1. Rb2ScF5 (No. 12): r2SCAN meta-GGA volume 17.3 Å³/atom
2. Zn7P10 (No. 43): r2SCAN + SOC r2SCAN gap with the coupling 1.68 eV